Calculated properties

| compound | symmetry | system | theory | remark | result |
|---|---|---|---|---|---|
| CuAu3Ag6 | C2 | - | PBEsol | - | ΔH_mix relative to Au2Ag3 (Immm) and Cu2Ag3 (Immm) 2.925 meV atom⁻¹ |
| Al6Ga2Sr | P4/mmm | Si(Al) (site 2 of 3), 1 out of 24 | WC | doubtful: it includes the strain energy of another functional's geometry | substitution energy 0.49 eV |